DFT results

compound & symmetry & case & theory & largest lasting moment of a d shell in the paramagnet [μB] & largest instantaneous moment of a d shell [μB] & mass enhancement of the quasiparticles \\
\hline
CFe$_{6}$N$_{2}$ & P$\bar{3}$1m, no. 162 & at 20 GPa & PBEsol+DMFT & 0.664 & 1.896 & 1.929 \\
Co$_{4}$GaNi$_{3}$ & P4/mmm, no. 123 & - & PBEsol+DMFT & 0.861 & 1.612 & 2.297 \\